With HSE, we obtain for Ca$_2$TiSnPN$_3$ (space group Pm, #6) (-2.4% (001) biaxial strain) a cell volume per atom of 14.4 Å³/atom.